With LAK on r2SCAN geometries, we obtain for a Ga atom (with a share of the trapped electrons; neighbours O at 1.92, 1.95, 2.00 and 2.01 Å; nearest metal Ga at 2.53 Å; 1.65 Å from the defect) at an O vacancy (charge 0; the missing O was bonded to 3 Ga; nearest metals Ga at 1.5 Å, Ga at 1.6 Å, Ga at 2.3 Å, Ga at 3.4 Å and Ga at 3.4 Å) in amorphous Ga-Zn-O with Ga:Zn = 5:1 (remark: such values missed their lab check; a learned potential made the glass) a NQCC C_Q for Ga-71 of -18.7 MHz and an electric-field-gradient (EFG) asymmetry η of 0.43.
Calculations on a Ga atom (bonded to 4 O; 3.48 Å from the defect) at an O vacancy (charge +2; the missing O was bonded to 3 Ga; nearest metals Ga at 1.9 Å, Ga at 2.1 Å, Ga at 2.4 Å, Ga at 3.5 Å and Ga at 3.5 Å) in amorphous Ga2O3 with DFT-r2SCAN (remark: such values missed their lab check; a learned potential made the glass) yield a NQCC C_Q for Ga-71 of -13.2 MHz and an electric-field-gradient (EFG) asymmetry η of 0.40.
Calculations on a Ga atom (bonded to 4 O at 1.81 to 1.89 Å) in amorphous In-Ga-Zn-O (In:Ga:Zn = 1:4:1) (defect-free, quenched sample 7) with DFT-r2SCAN (remark: such values missed their lab check; a learned potential made the glass) yield a NQCC C_Q for Ga-71 of 12.1 MHz and an electric-field-gradient (EFG) asymmetry η of 0.22.
With DFT-r2SCAN, we obtain for a Ga atom (bonded to 5 O; 3.97 Å from the defect) at an O vacancy (charge +2; the missing O was bonded to 2 Ga and 1 Zn; nearest metals Zn at 2.2 Å, Ga at 2.9 Å, Ga at 3.4 Å, Ga at 3.4 Å and Zn at 3.4 Å) in amorphous Ga-Zn-O with Ga:Zn = 2:1 (remark: such values missed their lab check; a learned potential made the glass; includes a lasting rearrangement of the glass) a NQCC C_Q for Ga-71 of 17.5 MHz and an electric-field-gradient (EFG) asymmetry η of 0.32.
Calculations on a Ga atom (bonded to 4 O; 3.22 Å from the defect) at interstitial H (charge -1; as a hydroxyl; nearest metals Zn at 2.3 Å, Ga at 2.5 Å, In at 2.7 Å, In at 3.0 Å and Ga at 3.1 Å) in amorphous In-Ga-Zn oxide (In:Ga:Zn = 2:3:1) with HSE06 on r2SCAN geometries (remark: such values missed their lab check; a learned potential made the glass; it may ionize in a larger cell; metals trap two of the electrons, and in HSE06 such forms are almost never as stable as charge +1; includes a lasting rearrangement of the glass) yield a NQCC C_Q for Ga-71 of 18.9 MHz.
With HSE06 on r2SCAN geometries, we obtain for a Ga atom (bonded to 4 O; 3.69 Å from the defect) at interstitial H (charge -1; as H on metal; nearest metals Ga at 1.6 Å, Zn at 1.8 Å, Ga at 3.1 Å, In at 3.2 Å and Ga at 3.3 Å) in amorphous In-Ga-Zn oxide (In:Ga:Zn = 1:3:2) (remark: such values missed their lab check; a learned potential made the glass; usually not the lowest form at this charge) a NQCC C_Q for Ga-71 of 15.1 MHz.
Calculations on a Ga atom (bonded to 5 O at 1.85 to 2.10 Å) in amorphous In-Ga-O with In:Ga = 1:2 (defect-free, quenched sample 7) with DFT-r2SCAN (remark: such values missed their lab check; a learned potential made the glass) yield a NQCC C_Q for Ga-71 of -28.2 MHz and an electric-field-gradient (EFG) asymmetry η of 0.18.
Calculations on a Ga atom (bonded to 5 O at 1.82 to 2.25 Å) in amorphous In-Ga-O with In:Ga = 1:5 (defect-free, quenched sample 6) with DFT-r2SCAN (remark: such values missed their lab check; a learned potential made the glass) yield a NQCC C_Q for Ga-71 of 26.6 MHz and an electric-field-gradient (EFG) asymmetry η of 0.37.
Calculations on a Ga atom (neighbours O at 1.85, 1.86, 1.94 and 2.05 Å; H at 1.80 Å; nearest metal Ga at 2.91 Å; 1.6 Å from the defect) at an O vacancy holding one H (charge +1; as H on metal; the missing O was bonded to 1 In and 2 Ga; nearest metals Ga at 1.6 Å, In at 2.1 Å, Ga at 2.1 Å, In at 3.5 Å and Ga at 3.7 Å) in amorphous In-Ga oxide (In:Ga = 1:1) with HSE06 on r2SCAN geometries (remark: such values missed their lab check; a learned potential made the glass) yield a NQCC C_Q for Ga-71 of -15.1 MHz and an electric-field-gradient (EFG) asymmetry η of 0.72.